The (100) surface of CaNiGe in P4/nmm (ending in half a plane of CaNiGe over CaNiGe) was studied in r2SCAN, where its direction-averaged surface stress (tensile positive) equals 1.0 N/m.

chalcopyrite MgGeAs₂ was studied in r2SCAN, where its Ge–As nearest-neighbor distance equals 2.44 Å and its Mg–As nearest-neighbor distance equals 2.62 Å.